Calculated properties

Within r2SCAN+rVV10, substitutional Bi on the Mo site (Bi_Mo) in molybdenite (molybdenum(IV) sulfide) (#194) (remark: this charge state isn't settled) is found to have a nearest-neighbour Bi–S distance, charge state -1 of 2.61 Å and an off-center distance of the Bi dopant, charge state -1 of 0.09 Å.